PBE predicts that CdMg₂O₆Zn₃ (P3m1) ((112̄0) plane strained biaxially by +2%) has an effective mass of electrons of 0.21 m_e.
r2SCAN+D3(BJ) predicts that In₂LuO₆Y (Imm2) has an effective mass of electrons of 0.38 m_e.
LDA gives ordered AgCl₀.₂₅I₀.₇₅ (P3m1) (+2% strain applied along the [112̄0] axis) an effective mass of electrons of 0.20 m_e.
PBEsol gives HfSnS3Se (P3m1) (+2.4% uniaxial strain along [1-100], other dimensions held) an effective mass of electrons of 0.46 m_e.
r2SCAN gives ordered Sc₀.₅In₀.₅N (P3m1) an effective mass of electrons of 0.61 m_e.
PBE gives TiSi2C3 (P3m1) (+1% uniaxial strain along [0001]) (remark: doubtful: the k-points may have missed a band edge, or a crossing of bands) an effective mass of electrons of 1.12 m_e.
PBEsol gives cubic cesium germanium bromide an effective mass of electrons of 0.07 m_e.
r2SCAN gives CsO₈P₂Sb (P3̄) (-1.6% strain applied along the [0001] axis) an effective mass of electrons of 1.05 m_e.
PBEsol predicts that BaSrZr2O6 (Fm-3m) has an effective mass of electrons of 0.49 m_e.
PBE gives BaSrTi₂O₆ (BST50) (P4/mmm) (shear strain of +2.25% between the [110] and [001] directions) an effective mass of electrons of 0.60 m_e.
PBEsol gives ScB2AlN4 (P-42m) an effective mass of electrons of 0.54 m_e.
PBE predicts that Sn3SiO8 (R-3) has an effective mass of electrons of 0.18 m_e.
As measured, SiO2 (amorphous) has an electron mass of 0.5 m_e (film, tunnelling effective mass, thermally grown thin oxide, Fowler-Nordheim tunnelling). r2SCAN predicts that β-quartz silica (+1% [0001] uniaxial strain, lateral dimensions fixed) has an effective mass of electrons of 0.52 m_e.
In experiments on unstrained SiC (α, P63mc), the electron mass is 0.62 m_e (weighted average over directions). LDA gives SiC (silicon carbide) (P6₃/mmc) (lattice parameters set to GeC values) an effective mass of electrons of 0.12 m_e.
PBE gives orthorhombic zinc silicon nitride (+1.5% [100] uniaxial strain, lateral dimensions fixed) an effective mass of electrons of 0.32 m_e.
PBEsol gives CdSnO₃ (cadmium metastannate) (R32) ((0001) plane strained biaxially by -3%) an effective mass of electrons of 0.17 m_e.